{"formula": "rhombohedral Cu6 Ni1", "sg": "R-3m", "xc": "RPBE", "remark": "relaxed again to a volume 8% larger than its try's", "energy of hydrogen adsorption with the revised Perdew–Burke–Ernzerhof (RPBE) functional [eV]": -0.29}
{"formula": "tetragonal Ga1 Mn1 Zn2(111) surface", "sg": "P4/mmm", "xc": "RPBE", "energy of hydrogen adsorption with the revised Perdew–Burke–Ernzerhof (RPBE) functional [eV]": 0.01, "ΔE_ads(OH) at the RPBE level [eV]": -0.14, "energy of adsorption of H minus that of OH using the Hammer–Hansen–Nørskov revised PBE (RPBE) functional [eV]": 0.14}